Relaxed structures from a DFT study of an O vacancy near the interface of SiO2 on relaxed Si0.25Ge0.75(001)

They can include metastable forms and reference structures, such as a clean host or a free molecule. Learned potentials proposed many of the starting structures, and made any amorphous part.

A periodic cell (Ge70H4O71Si66, charge -2), relaxed in r2SCAN:
211
Lattice="11.2212 0 0 0 11.2212 0 0.0683 0.5976 30.4881" pbc="T T T"
O 10.609 5.482 0.077
O 11.091 0.352 0.283
O 3.542 11.147 0.356
Ge 6.656 1.157 0.502
Ge 1.669 7.415 0.51
O 5.315 9.293 0.479
Si 4.79 4.812 0.678
Si 6.659 6.381 0.68
Si 0.92 1.511 0.788
Si 10.051 10.391 0.766
Si 9.607 4.463 0.859
Si 2.729 0.39 1.749
Si 5.874 8.347 1.709
Ge 5.645 2.932 1.902
Ge 2.902 5.787 1.866
Ge 0.069 8.666 1.922
Ge 8.326 0.163 2.023
Ge 10.998 3.016 2.122
Ge 8.286 5.743 2.278
Ge 4.133 1.598 3.29
Ge 1.427 4.389 3.326
Ge 4.296 7.239 3.279
Ge 7.025 9.793 3.315
Ge 1.57 10.037 3.275
Ge 9.839 7.271 3.392
Ge 9.679 1.568 3.533
Ge 6.995 4.182 3.565
Ge 0.03 0.125 4.747
Ge 5.574 0.095 4.656
Si 2.809 2.999 4.738
Si 2.904 8.62 4.721
Ge 5.565 5.732 4.793
Ge 0.019 5.786 4.757
Si 8.461 8.602 4.814
Si 8.411 2.934 4.989
Ge 1.431 1.589 6.135
Ge 1.46 7.224 6.108
Si 4.229 9.969 6.137
Ge 6.97 1.477 6.193
Si 4.16 4.35 6.166
Si 9.855 4.371 6.194
Ge 7.057 7.156 6.15
Si 9.839 9.968 6.166
Ge 2.821 5.779 7.548
Ge 5.638 8.603 7.526
Ge 2.846 11.362 7.548
Ge 0.029 2.989 7.567
Ge 5.572 2.955 7.565
Ge 8.463 5.755 7.588
Ge 0.018 8.587 7.566
Ge 8.463 11.35 7.572
Ge 4.194 1.569 9.032
Ge 9.842 1.571 8.997
Ge 7.048 4.325 8.997
Ge 1.443 4.364 9.011
Ge 4.233 7.197 8.972
Ge 9.828 7.191 9.03
Ge 1.455 9.957 9.012
Ge 7.056 9.954 9.002
Si 2.844 2.994 10.423
Si 8.479 2.969 10.393
Ge 11.226 5.746 10.425
Ge 5.622 5.755 10.388
Si 2.872 8.583 10.401
Si 8.435 8.595 10.414
Ge 0.041 11.377 10.418
Ge 5.643 11.377 10.424
Ge 1.467 1.602 11.828
Ge 7.093 1.601 11.81
Si 9.823 4.336 11.795
Si 4.224 4.367 11.788
Ge 1.475 7.158 11.781
Ge 7.036 7.183 11.796
Si 4.241 9.959 11.781
Si 9.835 9.957 11.756
Ge 11.198 8.537 13.123
Ge 0.035 3.024 13.234
Ge 5.673 3.066 13.181
Ge 2.855 5.723 13.238
Ge 8.446 5.739 13.179
Ge 5.599 8.575 13.225
Ge 2.909 11.37 13.181
Ge 8.518 11.378 13.195
Ge 1.397 9.931 14.493
Ge 4.356 1.596 14.585
Ge 9.871 7.088 14.621
Ge 7.133 9.919 14.6
Ge 9.873 1.608 14.665
Ge 7.007 4.477 14.711
Ge 4.148 7.201 14.701
Ge 1.462 4.355 14.757
Si 2.904 2.867 16.038
Si 8.449 3.051 15.986
Si 8.567 8.54 15.983
Si 2.646 8.569 16.036
Ge 0.088 11.334 16.021
Ge 5.791 11.367 15.999
Ge 0.065 5.849 16.221
Ge 5.612 5.945 16.187
Ge 3.8 10.379 17.048
Si 2.066 0.865 17.138
Si 10.356 9.488 17.212
Si 7.243 1.569 17.309
Si 4.278 4.294 17.363
Ge 9.906 4.236 17.516
Si 7.096 7.449 17.485
Si 0.853 7.812 17.483
H 10.882 3.177 18.056
O 8.477 0.958 18.257
Si 5.565 2.66 18.496
O 3.287 5.087 18.476
O 7.79 6.391 18.51
O 6.521 8.638 18.502
H 3.999 10.061 18.529
O 9.887 9.957 18.735
O 1.888 0.838 18.812
O 4.429 1.56 18.974
O 1.056 7.651 19.168
Si 8.912 5.526 19.282
Si 9.028 11.163 19.377
Si 3.003 1.566 19.726
Si 2.416 4.616 19.749
O 0.886 5.117 19.703
O 2.427 3.043 19.939
O 6.223 3.178 19.892
O 9.981 6.555 19.973
Si 6.679 9.275 19.978
O 7.702 10.52 20.07
Si 0.368 6.585 20.21
O 10 0.735 20.437
O 8.165 4.802 20.543
O 5.233 9.785 20.547
Si 6.698 4.271 20.948
O 5.6 5.461 20.972
O 7.195 8.134 21.033
O 2.982 5.226 21.13
O 3.237 0.951 21.191
O 4.031 7.565 21.262
Si 4.263 6.02 21.661
Si 4.446 9.044 21.758
Si 10.562 11.551 21.904
O 9.977 10.064 22.098
O 3.113 9.814 22.234
O 0.948 11.469 22.173
O 6.764 3.519 22.364
Si 2.555 11.339 22.376
Si 6.962 8.074 22.632
Si 0.487 6.655 22.667
O 9.936 1.347 22.989
O 5.551 8.839 22.958
O 6.921 6.533 23.109
O 10.677 7.812 23.12
O 10.985 5.309 23.267
O 4.26 5.825 23.27
Si 9.733 9.074 23.332
O 8.16 8.768 23.438
O 1.871 6.85 23.538
O 3.075 0.645 23.816
Si 6.524 3.077 23.883
O 5.149 2.262 24.075
Si 9.292 1.931 24.348
O 7.687 2.034 24.281
Si 3.146 6.275 24.364
O 9.863 3.401 24.6
Si 10.14 4.979 24.613
Si 7.161 5.945 24.605
O 10.126 9.756 24.71
O 6.549 4.449 24.761
O 8.767 5.832 24.762
Si 4.047 1.392 24.876
O 2.766 4.993 25.264
O 3.826 7.392 25.328
O 9.643 0.97 25.594
O 6.459 7.006 25.627
O 3.127 2.433 25.691
O 10.999 5.298 25.94
Si 10.3 10.76 25.924
O 4.744 11.601 25.945
O 0.673 10.912 26.133
Si 5.095 7.587 26.335
Si 3.191 3.892 26.365
O 5.145 9.149 26.777
O 4.646 4.185 26.997
Si 4.501 10.586 27.206
O 9.627 10.12 27.25
O 2.901 10.475 27.415
Si 10.736 5.158 27.527
O 2.189 3.903 27.607
Si 1.43 11.092 27.551
O 4.915 6.702 27.679
O 1.356 1.434 27.898
O 9.223 5.637 27.878
O 10.934 3.614 28.036
Si 5.219 5.173 28.146
O 6.795 4.813 28.229
O 0.59 6.142 28.24
Si 1.16 2.95 28.39
O 5.087 11.122 28.63
Si 10.291 9.722 28.674
O 0.618 10.238 28.657
O 10.333 8.142 28.943
Si 8.062 5.465 28.996
Si 0.201 7.067 29.527
O 4.527 4.97 29.589
H 7.41 2.293 29.735
O 7.516 6.853 29.672
O 9.457 10.44 29.847
O 1.472 2.974 29.962
O 8.653 4.491 30.166
Si 5.091 11.329 30.276
H 2.732 9.022 30.427

A periodic cell (Ge70H4O71Si66, charge +2), relaxed in r2SCAN:
211
Lattice="11.2212 0 0 0 11.2212 0 0.0683 0.5976 30.4881" pbc="T T T"
O 10.663 5.474 0.166
O 11.15 0.349 0.326
O 3.566 11.142 0.44
Ge 6.666 1.2 0.508
O 5.366 9.316 0.479
Ge 1.712 7.449 0.552
Si 4.798 4.836 0.752
Si 6.673 6.403 0.764
Si 10.073 10.407 0.754
Si 0.969 1.507 0.853
Si 9.642 4.478 0.947
Si 5.873 8.393 1.741
Si 2.764 0.389 1.829
Ge 5.67 2.951 1.949
Ge 2.917 5.822 1.917
Ge 0.079 8.682 1.941
Ge 8.345 0.196 2.008
Ge 11.038 3.024 2.168
Ge 8.317 5.774 2.342
Ge 4.17 1.619 3.339
Ge 4.302 7.282 3.311
Ge 7.051 9.843 3.324
Ge 1.566 10.046 3.312
Ge 1.449 4.418 3.355
Ge 9.864 7.303 3.424
Ge 9.692 1.58 3.54
Ge 7.015 4.21 3.599
Ge 5.587 0.104 4.691
Si 2.901 8.643 4.743
Ge 0.034 0.145 4.759
Si 2.827 3.022 4.767
Ge 0.026 5.81 4.784
Ge 5.573 5.764 4.802
Si 8.476 8.637 4.828
Si 8.429 2.949 4.994
Ge 1.429 1.615 6.137
Ge 1.471 7.248 6.125
Ge 7.061 7.191 6.145
Ge 6.986 1.506 6.194
Si 4.175 4.384 6.176
Si 9.85 4.397 6.199
Si 4.221 9.993 6.152
Si 9.853 9.998 6.178
Ge 2.838 0.177 7.541
Ge 5.625 8.614 7.534
Ge 0.021 3.006 7.566
Ge 5.583 2.981 7.55
Ge 2.82 5.799 7.556
Ge 8.451 5.783 7.573
Ge 0.026 8.615 7.558
Ge 8.459 11.368 7.577
Ge 4.194 1.604 8.998
Ge 9.833 1.597 8.991
Ge 1.428 4.396 8.986
Ge 7.039 4.354 8.98
Ge 4.218 7.221 8.976
Ge 9.828 7.215 8.987
Ge 1.445 9.997 8.997
Ge 7.046 9.975 8.985
Si 2.829 3.03 10.366
Si 8.464 2.998 10.375
Ge 5.599 5.77 10.376
Ge 11.211 5.774 10.388
Si 2.848 8.612 10.386
Si 8.434 8.605 10.366
Ge 5.632 11.403 10.379
Ge 11.233 11.393 10.413
Ge 7.04 7.204 11.741
Si 4.237 9.994 11.732
Si 9.788 9.966 11.732
Ge 7.071 1.624 11.766
Ge 1.458 1.654 11.763
Si 4.176 4.389 11.754
Si 9.825 4.363 11.758
Ge 1.431 7.191 11.755
Ge 5.625 3.073 13.122
Ge 8.431 5.747 13.127
Ge 5.599 8.597 13.14
Ge 11.178 8.579 13.107
Ge 2.91 11.444 13.102
Ge 11.236 3.041 13.191
Ge 2.789 5.746 13.199
Ge 8.461 11.374 13.153
Ge 1.386 10.06 14.378
Ge 4.328 1.633 14.559
Ge 9.841 1.606 14.566
Ge 6.955 4.502 14.614
Ge 4.166 7.207 14.569
Ge 9.778 7.151 14.579
Ge 7.057 9.943 14.558
Ge 1.437 4.345 14.74
Si 8.322 2.958 15.832
Si 2.732 8.686 15.786
Si 2.907 2.918 16.04
Si 8.475 8.593 15.957
Ge 0.106 11.446 15.955
Ge 5.712 11.364 15.984
Ge 5.576 5.973 16.105
Ge 11.151 5.777 16.172
Si 0.911 8.028 17.085
Si 10.309 9.604 17.063
Ge 3.716 10.425 17.083
Si 2.041 0.978 17.18
Si 7.217 1.513 17.286
Si 4.34 4.319 17.344
Si 7.012 7.46 17.448
Ge 9.662 4.039 17.456
H 10.727 3.052 17.952
O 8.455 0.887 18.209
O 7.649 6.304 18.395
Si 5.609 2.668 18.493
O 3.456 5.138 18.509
O 6.467 8.599 18.521
H 3.919 9.992 18.534
O 9.942 9.948 18.635
Si 0.201 6.218 18.677
O 1.117 7.559 18.699
O 1.881 1.088 18.842
O 4.469 1.586 18.99
Si 8.749 5.446 19.185
O 0.945 4.938 19.294
Si 9.055 11.108 19.332
O 10.037 6.424 19.497
Si 2.486 4.697 19.718
Si 3.067 1.66 19.791
O 6.33 3.236 19.831
Si 6.686 9.232 20
O 7.775 10.42 20.045
O 2.698 3.181 20.143
O 10.032 0.66 20.389
O 8.075 4.979 20.59
O 5.286 9.832 20.589
Si 6.632 4.318 20.968
O 5.401 5.373 20.991
O 2.727 5.553 21.066
O 7.185 8.079 21.057
O 3.263 0.936 21.203
O 4.101 7.648 21.318
Si 4.13 6.09 21.663
Si 4.51 9.117 21.826
Si 10.586 11.587 21.887
O 9.988 10.127 22.235
O 0.963 11.481 22.157
O 3.165 9.852 22.31
O 6.736 3.538 22.358
Si 2.566 11.365 22.41
Si 6.977 8.034 22.666
O 10.71 7.71 22.823
O 9.947 1.482 22.866
O 5.629 8.89 23.011
O 6.876 6.5 23.172
O 4.101 5.831 23.262
Si 9.794 8.999 23.327
Si 0.403 6.608 23.434
O 8.247 8.642 23.448
O 10.993 5.18 23.552
O 3.02 0.687 23.859
Si 6.484 3.058 23.869
O 1.841 6.942 23.923
O 5.138 2.205 24.041
O 7.692 2.061 24.241
Si 9.27 1.793 24.3
Si 3.236 6.255 24.546
Si 7.117 5.881 24.662
O 6.428 4.418 24.772
O 8.718 5.62 24.81
O 10.368 9.328 24.777
Si 4.055 1.37 24.906
O 9.934 3.158 24.863
Si 10.061 4.739 24.87
O 9.515 0.556 25.294
O 2.808 4.972 25.381
O 3.956 7.375 25.427
O 6.542 6.974 25.719
O 3.192 2.416 25.77
Si 10.338 10.523 25.875
O 4.774 11.563 25.94
O 10.959 5.232 26.096
O 0.659 10.913 26.121
Si 3.235 3.851 26.478
Si 5.207 7.595 26.461
O 5.217 9.158 26.867
O 4.676 4.182 27.105
O 9.652 9.974 27.227
Si 4.519 10.593 27.235
O 2.911 10.47 27.388
Si 1.433 11.074 27.542
O 2.188 3.874 27.673
Si 10.75 5.132 27.708
O 4.998 6.707 27.788
O 1.341 1.407 27.923
O 9.241 5.633 28.004
O 10.95 3.594 28.207
O 6.821 4.785 28.343
Si 5.253 5.167 28.25
O 0.624 6.146 28.33
Si 1.188 2.906 28.474
O 0.636 10.189 28.634
Si 10.308 9.685 28.686
O 5.06 11.173 28.66
Si 8.069 5.462 29.111
O 10.338 8.127 29.053
Si 0.233 7.075 29.616
H 7.409 2.353 29.748
O 4.528 4.982 29.676
O 7.516 6.86 29.759
O 9.491 10.485 29.821
O 1.575 2.924 30.028
O 8.666 4.499 30.284
Si 5.1 11.358 30.304
H 2.77 9.061 30.472

A periodic cell (Ge70H4O71Si66, charge +2), relaxed in r2SCAN:
211
Lattice="11.2212 0 0 0 11.2212 0 0.0683 0.5976 30.4881" pbc="T T T"
O 10.671 5.512 0.11
O 11.138 0.362 0.337
O 3.58 11.167 0.388
Ge 6.684 1.18 0.468
Ge 1.702 7.443 0.454
O 5.353 9.324 0.483
Si 4.807 4.831 0.658
Si 6.694 6.399 0.687
Si 10.078 10.407 0.749
Si 0.958 1.545 0.781
Si 9.644 4.49 0.832
Si 5.886 8.384 1.711
Si 2.771 0.408 1.764
Ge 2.917 5.82 1.846
Ge 5.679 2.951 1.897
Ge 0.101 8.665 1.91
Ge 8.346 0.199 2.011
Ge 11.024 3.048 2.126
Ge 8.331 5.762 2.281
Ge 4.181 1.623 3.293
Ge 1.458 4.42 3.303
Ge 4.298 7.265 3.266
Ge 7.066 9.829 3.305
Ge 1.579 10.048 3.261
Ge 9.873 7.287 3.375
Ge 9.7 1.595 3.509
Ge 7.028 4.21 3.545
Ge 0.051 0.142 4.745
Ge 5.595 0.101 4.681
Si 2.837 3.018 4.746
Si 2.913 8.637 4.729
Ge 0.038 5.804 4.771
Ge 5.581 5.767 4.786
Si 8.488 8.616 4.821
Si 8.428 2.954 4.991
Ge 1.451 1.603 6.122
Ge 1.485 7.234 6.111
Ge 7.078 7.173 6.138
Si 4.238 9.98 6.136
Ge 7 1.494 6.185
Si 4.194 4.368 6.155
Si 9.869 4.39 6.185
Si 9.872 9.981 6.159
Ge 2.86 0.162 7.56
Ge 0.043 2.989 7.581
Ge 5.592 2.968 7.58
Ge 2.839 5.779 7.579
Ge 8.47 5.771 7.598
Ge 0.041 8.599 7.585
Ge 5.643 8.6 7.555
Ge 8.474 11.345 7.596
Ge 4.216 1.575 9.027
Ge 9.854 1.579 8.997
Ge 7.064 4.337 8.994
Ge 1.457 4.359 9.011
Ge 4.241 7.198 8.984
Ge 9.848 7.195 9.019
Ge 1.473 9.976 9.009
Ge 7.064 9.955 9.01
Si 2.854 2.99 10.443
Si 8.483 2.971 10.417
Ge 11.238 5.74 10.443
Ge 5.628 5.758 10.421
Si 2.871 8.583 10.428
Si 8.446 8.588 10.432
Ge 0.04 11.38 10.447
Ge 5.65 11.375 10.448
Ge 1.477 1.597 11.839
Ge 7.1 1.599 11.817
Si 9.841 4.326 11.809
Si 4.225 4.369 11.797
Ge 1.475 7.152 11.792
Ge 7.049 7.183 11.809
Si 4.255 9.948 11.792
Si 9.829 9.959 11.767
Ge 11.199 8.536 13.143
Ge 5.673 3.055 13.204
Ge 8.456 5.731 13.199
Ge 2.911 11.355 13.213
Ge 8.507 11.365 13.226
Ge 0.037 3.005 13.276
Ge 2.846 5.717 13.267
Ge 5.599 8.563 13.258
Ge 1.409 9.914 14.501
Ge 4.355 1.59 14.599
Ge 9.874 7.083 14.623
Ge 7.124 9.911 14.618
Ge 9.868 1.583 14.689
Ge 7.02 4.47 14.715
Ge 4.151 7.181 14.717
Ge 1.459 4.348 14.786
Si 8.454 3.041 16.013
Si 8.548 8.53 15.995
Si 2.661 8.558 16.045
Ge 0.096 11.312 16.024
Ge 5.773 11.357 16.02
Si 2.904 2.854 16.065
Ge 0.048 5.822 16.244
Ge 5.606 5.915 16.209
Ge 3.797 10.363 17.074
Si 2.063 0.85 17.16
Si 10.344 9.481 17.23
Si 7.233 1.56 17.328
Si 4.275 4.281 17.401
Si 7.089 7.42 17.503
Si 0.864 7.795 17.493
Ge 9.907 4.21 17.559
H 10.91 3.142 18.017
O 8.47 0.907 18.215
O 3.269 5.085 18.464
O 7.807 6.344 18.47
O 6.498 8.602 18.488
H 4.012 10.032 18.545
Si 5.556 2.637 18.553
O 9.874 9.94 18.735
O 1.88 0.804 18.813
O 4.408 1.538 18.973
O 1.05 7.633 19.148
Si 8.908 5.516 19.315
Si 9.005 11.144 19.389
Si 2.982 1.55 19.745
O 0.874 5.119 19.681
Si 2.399 4.609 19.751
O 2.401 3.03 19.874
O 6.235 3.15 19.922
O 9.98 6.564 19.944
Si 6.648 9.249 19.979
O 7.661 10.504 20.031
Si 0.366 6.579 20.229
O 9.972 0.732 20.422
O 5.195 9.755 20.517
O 8.153 4.797 20.553
Si 6.688 4.264 20.983
O 5.581 5.443 20.957
O 7.181 8.116 21.022
O 2.975 5.198 21.125
O 3.215 0.96 21.207
O 4.002 7.548 21.252
Si 4.25 6.008 21.664
Si 4.415 9.029 21.753
Si 10.535 11.558 21.906
O 9.937 10.075 22.087
O 3.088 9.812 22.219
O 0.923 11.47 22.162
O 6.764 3.523 22.392
Si 2.527 11.333 22.389
Si 6.947 8.064 22.631
Si 0.481 6.665 22.682
O 5.533 8.832 22.938
O 9.903 1.361 22.976
O 6.903 6.523 23.106
O 10.675 7.832 23.091
O 10.971 5.319 23.259
O 4.25 5.817 23.269
Si 9.716 9.08 23.325
O 8.147 8.757 23.43
O 1.869 6.853 23.534
O 3.052 0.639 23.823
Si 6.511 3.077 23.913
O 5.127 2.272 24.079
Si 9.277 1.936 24.349
O 7.671 2.032 24.312
Si 3.143 6.28 24.366
O 9.849 3.407 24.594
Si 10.125 4.982 24.603
Si 7.152 5.948 24.608
O 10.12 9.757 24.704
O 6.537 4.454 24.783
O 8.759 5.842 24.765
Si 4.029 1.395 24.874
O 2.768 5.002 25.272
O 3.823 7.402 25.325
O 9.658 0.978 25.59
O 6.456 7.014 25.631
O 3.11 2.428 25.705
O 10.995 5.298 25.931
Si 10.301 10.764 25.912
O 4.732 11.605 25.943
O 0.675 10.904 26.145
Si 5.091 7.598 26.328
Si 3.188 3.892 26.36
O 5.137 9.154 26.795
O 4.643 4.174 27.013
O 9.625 10.126 27.248
Si 4.498 10.595 27.196
Si 10.74 5.176 27.51
O 2.905 10.5 27.463
O 2.187 3.917 27.609
Si 1.426 11.102 27.558
O 4.911 6.713 27.681
O 1.324 1.44 27.93
O 9.236 5.679 27.889
O 10.93 3.649 28.073
Si 5.216 5.185 28.127
O 0.592 6.173 28.226
O 6.794 4.833 28.255
Si 1.157 2.967 28.381
O 5.103 11.142 28.629
Si 10.289 9.741 28.662
O 0.618 10.244 28.678
Si 8.068 5.495 28.982
O 10.316 8.168 28.994
Si 0.203 7.089 29.5
O 4.537 4.992 29.596
H 7.458 2.355 29.737
O 7.53 6.881 29.694
O 9.467 10.474 29.853
O 1.49 2.999 29.967
O 8.668 4.532 30.174
Si 5.109 11.346 30.249
H 2.78 9.068 30.441

A periodic cell (Ge70H4O71Si66, charge +1, net moment 1 μB), relaxed in r2SCAN:
211
Lattice="11.2212 0 0 0 11.2212 0 0.0683 0.5976 30.4881" pbc="T T T"
O 10.674 5.488 0.187
O 11.158 0.357 0.343
O 3.575 11.15 0.441
Ge 6.673 1.196 0.504
Ge 1.714 7.446 0.534
O 5.367 9.323 0.49
Si 4.803 4.835 0.741
Si 0.977 1.522 0.848
Si 6.677 6.406 0.757
Si 10.084 10.412 0.765
Si 9.64 4.485 0.936
Si 5.878 8.393 1.74
Si 2.771 0.397 1.824
Ge 5.679 2.952 1.943
Ge 2.921 5.824 1.906
Ge 0.093 8.681 1.938
Ge 8.351 0.198 2.013
Ge 11.036 3.03 2.164
Ge 8.32 5.778 2.34
Ge 4.181 1.621 3.337
Ge 1.455 4.42 3.348
Ge 4.306 7.279 3.309
Ge 7.058 9.842 3.325
Ge 1.577 10.047 3.309
Ge 9.873 7.304 3.42
Ge 9.698 1.583 3.542
Ge 7.023 4.211 3.596
Ge 5.595 0.103 4.691
Si 2.91 8.643 4.742
Ge 0.042 0.145 4.756
Si 2.833 3.022 4.763
Ge 0.034 5.81 4.781
Ge 5.58 5.762 4.799
Si 8.486 8.635 4.828
Si 8.436 2.951 4.996
Ge 1.438 1.613 6.135
Ge 1.479 7.247 6.124
Ge 7.069 7.187 6.143
Ge 6.995 1.505 6.195
Si 4.182 4.382 6.175
Si 9.86 4.397 6.2
Si 4.23 9.991 6.152
Si 9.863 9.997 6.178
Ge 2.848 0.174 7.541
Ge 5.635 8.611 7.534
Ge 0.031 3.003 7.566
Ge 5.591 2.978 7.551
Ge 2.829 5.797 7.556
Ge 8.46 5.78 7.574
Ge 0.035 8.613 7.559
Ge 8.469 11.366 7.578
Ge 4.205 1.598 9
Ge 9.844 1.594 8.993
Ge 1.44 4.391 8.986
Ge 7.049 4.35 8.982
Ge 4.229 7.216 8.977
Ge 9.838 7.212 8.989
Ge 1.456 9.994 8.999
Ge 7.057 9.97 8.985
Si 2.84 3.025 10.369
Si 8.474 2.993 10.379
Ge 5.611 5.767 10.379
Ge 11.221 5.768 10.388
Si 2.858 8.606 10.388
Si 8.444 8.602 10.369
Ge 0.024 11.391 10.416
Ge 5.643 11.397 10.382
Ge 7.052 7.201 11.748
Si 4.249 9.986 11.734
Si 9.801 9.963 11.733
Ge 7.083 1.617 11.771
Ge 1.469 1.651 11.77
Si 4.191 4.382 11.756
Si 9.835 4.359 11.761
Ge 1.442 7.182 11.756
Ge 5.641 3.067 13.129
Ge 8.447 5.745 13.134
Ge 5.61 8.593 13.148
Ge 11.186 8.569 13.106
Ge 2.923 11.436 13.103
Ge 11.246 3.04 13.198
Ge 2.801 5.733 13.199
Ge 8.476 11.368 13.159
Ge 1.398 10.046 14.372
Ge 4.343 1.622 14.561
Ge 9.851 1.605 14.575
Ge 6.976 4.494 14.62
Ge 9.797 7.143 14.591
Ge 4.177 7.191 14.569
Ge 7.074 9.937 14.567
Ge 1.446 4.344 14.751
Si 2.74 8.671 15.781
Si 8.348 2.964 15.855
Ge 0.115 11.429 15.947
Si 2.911 2.896 16.038
Si 8.483 8.579 15.969
Ge 5.739 11.367 15.991
Ge 5.587 5.955 16.104
Ge 11.173 5.787 16.191
Si 0.915 8.031 17.091
Si 10.309 9.606 17.075
Ge 3.747 10.401 17.064
Si 2.06 0.935 17.167
Si 7.237 1.521 17.311
Si 4.343 4.297 17.332
Ge 9.706 4.052 17.468
Si 7.016 7.44 17.459
H 10.776 3.059 17.942
O 8.483 0.902 18.22
O 7.652 6.266 18.383
Si 5.607 2.66 18.51
O 3.449 5.137 18.464
O 6.471 8.575 18.524
H 3.944 9.966 18.513
O 9.955 9.966 18.641
Si 0.219 6.279 18.747
O 1.129 7.617 18.718
O 1.904 0.981 18.826
O 4.48 1.555 18.985
Si 8.766 5.442 19.195
O 0.96 4.985 19.307
Si 9.06 11.114 19.359
O 10.023 6.466 19.491
Si 2.504 4.681 19.693
Si 3.065 1.616 19.773
O 6.292 3.269 19.84
O 2.638 3.136 20.009
Si 6.678 9.225 20.007
O 7.755 10.423 20.015
O 10.011 0.662 20.431
O 8.104 4.947 20.585
O 5.269 9.823 20.568
Si 6.645 4.329 20.991
O 5.468 5.432 21.028
O 2.825 5.444 21.055
O 7.183 8.09 21.067
O 3.257 0.961 21.212
O 4.058 7.641 21.252
Si 4.153 6.099 21.682
Si 4.473 9.096 21.796
Si 10.566 11.556 21.935
O 10.014 10.078 22.225
O 0.956 11.506 22.159
O 3.136 9.854 22.265
O 6.737 3.517 22.359
Si 2.552 11.366 22.41
Si 6.968 8.062 22.686
O 9.928 1.432 22.933
Si 0.467 6.484 22.929
O 10.553 7.637 22.926
O 5.572 8.863 22.988
O 6.913 6.523 23.177
O 4.095 5.904 23.278
Si 9.771 8.964 23.353
O 10.941 5.144 23.477
O 8.176 8.766 23.467
O 3.03 0.668 23.857
Si 6.48 3.06 23.882
O 1.718 6.878 23.918
O 5.114 2.233 24.058
O 7.656 2.027 24.248
Si 9.249 1.833 24.349
Si 3.108 6.292 24.512
Si 7.128 5.902 24.672
O 6.447 4.429 24.763
Si 10.084 4.817 24.807
O 10.3 9.427 24.785
Si 4.045 1.37 24.91
O 9.849 3.23 24.857
O 8.715 5.686 24.88
O 9.506 0.662 25.42
O 2.841 4.954 25.357
O 3.849 7.393 25.435
O 6.466 6.976 25.703
O 3.167 2.391 25.79
Si 10.307 10.576 25.899
O 4.768 11.558 25.941
O 10.975 5.211 26.085
O 0.641 10.932 26.152
Si 5.121 7.579 26.431
Si 3.227 3.85 26.457
O 5.169 9.14 26.876
O 4.671 4.136 27.118
Si 4.504 10.586 27.23
O 9.637 10 27.258
O 2.899 10.495 27.42
Si 1.418 11.089 27.562
O 2.184 3.885 27.666
Si 10.749 5.136 27.671
O 4.941 6.687 27.77
O 1.326 1.417 27.966
O 9.247 5.652 28.009
O 10.945 3.614 28.236
Si 5.236 5.158 28.23
O 6.812 4.805 28.34
O 0.615 6.149 28.329
Si 1.185 2.929 28.475
Si 10.302 9.696 28.697
O 0.631 10.199 28.665
O 5.067 11.163 28.659
Si 8.068 5.478 29.093
O 10.329 8.138 29.08
Si 0.223 7.073 29.604
O 4.534 4.974 29.677
H 7.428 2.355 29.754
O 7.519 6.873 29.76
O 9.488 10.486 29.849
O 1.582 2.948 30.035
O 8.657 4.517 30.28
Si 5.103 11.356 30.292
H 2.78 9.061 30.478
